Ag4 O1 Se1 (P4mm, #99)
functional: MACE-MPA-0 (machine-learned potential)
elastic stiffness coefficient c44: 3.62 GPa
ν (Hill average): 0.315